Calculated properties

(101) surface of α-cristobalite SiO2 with 4.9 Q³ silanols/nm², band of the antisymmetric N-H stretch of NH2 bonded to Hf and N (one mode per cell) at the reacting site after the step O-HfCl3* + N2H4 → O-HfCl2(NHNH2)* + HCl (earlier: HfCl4 binds at O-H and loses Cl as HCl), cell area 1.6 nm²
functional: DFT-PBEsol
remark: not checked against measurements; the product may have lower forms; rough, from few k-points
IR intensity per cell summed over both in-plane directions: 27 km/mol

H-passivated Si(100)-2×1 surface made up of H–Si–Si–H dimers, band of the Si-H stretch of SiH bonded to three Si (2 modes per cell) at the reacting site before the step Si-H* + HfI4 → Si-HfI3* + HI, cell area 1.2 nm²
functional: DFT-PBEsol
remark: not checked against measurements
IR band intensity per simulation cell (electric field along the surface normal): 28 km/mol